DFT results

| Crystal | Symmetry | System | Method | Remark | Direct NMP hole capture cross section, 300 K, charge state 0 [cm²] |
|---|---|---|---|---|---|
| wurtzite GaN | P63mc | interstitial F next to interstitial H, net spin 1 μB at charge +1 and 0 μB at charge 0, in a metastable form at charge 0 | DD-r2SCAN + one-dimensional multiphonon theory with HSE06 coupling | the same atoms are lower as another defect; from an extrapolated curve; such values missed their lab check badly, and real capture can be far faster | 2.5e-20 |